Calculated properties

r2SCAN+D3(BJ)-ATM run on tetragonal La3ScZn4 (No. 123), neutral Zn antisite on the La site (Zn_La) (12-fold site), 32-atom cell, from the pure elements (remark: doubtful) finished: formation energy = 0.26 eV
r2SCAN+D4 run on Al3As2Sb (Pm), neutral Sb-on-As antisite (site 3 of 4), 48-atom cell, from the pure elements (remark: doubtful: it includes the strain energy of another functional's geometry) finished: formation energy = 0.71 eV
PBEsol run on hexagonal HfTa3C2 (No. 194), neutral native Ta interstitial (Ta_i), 48-atom cell, from the pure elements finished: formation energy = 6.25 eV
PBEsol run on orthorhombic RbKAuP (No. 40), neutral H interstitial defect (H_i), 32-atom cell, from the pure elements finished: formation energy = 0.80 eV
SevenNet-0 (machine-learned potential) run on monoclinic Ba2Zr6O13 (No. 12), neutral missing Ba atom (v_Ba), 42-atom cell, from the pure elements (remark: doubtful: it relaxed to a cell whose proportions differ from the given one's by over 8%) finished: formation energy = 0.01 eV
r2SCAN+D3(BJ) run on trigonal Pt2SSe3 (No. 156), neutral missing S atom (v_S), 24-atom cell, from the pure elements finished: formation energy = 2.15 eV
HSE06 run on tetragonal SrAu2Ga2 (No. 129), neutral C interstitial defect (C_i), 30-atom cell, from the pure elements (remark: doubtful: it includes the strain energy of another functional's geometry) finished: formation energy = 3.00 eV
r2SCAN run on tetragonal Pd3Ge (No. 140), neutral missing Pd atom (v_Pd) (12-fold site), 32-atom cell, Ge-rich finished: formation energy = 0.82 eV
HSE06 run on tetragonal Au2Cu2Sn (No. 127), neutral missing Sn atom (v_Sn), 30-atom cell, from the pure elements (remark: doubtful: it includes the strain energy of another functional's geometry) finished: formation energy = 1.01 eV
r2SCAN run on Cu3AlTe4 (I-42m), neutral Cu vacancy (site 1 of 2), 32-atom cell, from the pure elements finished: formation energy = 0.95 eV
PBEsol run on orthorhombic Hf2TiNi4Ge4 (No. 71), neutral Ge antisite on the Ni site (Ge_Ni), 33-atom cell, from the pure elements finished: formation energy = 2.27 eV
PET-OMat-S (machine-learned potential) run on tetragonal Pd12AuIn3 (No. 123), neutral missing In atom (v_In) (site 1 of 2), 32-atom cell, from the pure elements finished: formation energy = 3.19 eV
r2SCAN+D3(BJ)-ATM run on MgZn7O8 (I-42m), neutral Li interstitial, 32-atom cell, from the pure elements finished: formation energy = -0.14 eV
PBEsol run on monoclinic PbCd5S2Se4 (No. 8), neutral native Pb interstitial (Pb_i), 36-atom cell, from the pure elements finished: formation energy = 1.62 eV
PBEsol+D3 run on cubic Li6PO5Cl (No. 216), neutral native Cl interstitial (Cl_i), 52-atom cell, from the pure elements (remark: doubtful: it includes the strain energy of another functional's geometry) finished: formation energy = 5.71 eV
MACE-MPA-0 (machine-learned potential) run on Ca3AsClBr2 (P4/mmm), neutral Cl-on-As antisite, 28-atom cell, from the pure elements finished: formation energy = 0.01 eV
PET-OMAD-S (machine-learned potential) run on tetragonal Sc2HfIr9 (No. 123), neutral B interstitial defect (B_i), 24-atom cell, from the pure elements finished: formation energy = -1.63 eV
PBEsol run on orthorhombic KNaPdS2 (No. 36), neutral missing Na atom (v_Na), 50-atom cell, from the pure elements (remark: doubtful) finished: formation energy = 2.26 eV
r2SCAN+SOC run on trigonal NbWSi3C5 (No. 156), neutral Cu interstitial defect (Cu_i), 40-atom cell, from the pure elements (remark: doubtful: it includes the strain energy of another functional's geometry) finished: formation energy = 1.11 eV
PET-MAD-S 1.6 (machine-learned potential) run on tetragonal Ru3IrCu2Al6 (No. 123), neutral missing Al atom (v_Al) (next to 6 Al and 8 Ru), 48-atom cell, from the pure elements finished: formation energy = 4.74 eV
PBEsol run on trigonal Ga5AlAs3Sb3 (No. 156), neutral Al antisite on the Sb site (Al_Sb) (next to 1 Al and 3 Ga), 48-atom cell, from the pure elements (remark: doubtful) finished: formation energy = 1.29 eV
r2SCAN run on trigonal GaAl5As5Sb (No. 156), neutral As antisite on the Al site (As_Al) (site 1 of 5), 48-atom cell, from the pure elements finished: formation energy = 2.54 eV
TM run on trigonal MgRh2Zn3Si2 (No. 156), neutral missing Zn atom (v_Zn) (next to 4 Rh, 3 Si and 4 Zn), 32-atom cell, from the pure elements (remark: doubtful: it includes the strain energy of another functional's geometry) finished: formation energy = 1.86 eV
HSE06 run on tetragonal YMn2Ge2 (No. 139), neutral native Ge interstitial (Ge_i), 25-atom cell, from the pure elements (remark: doubtful: it includes the strain energy of another functional's geometry) finished: formation energy = 4.19 eV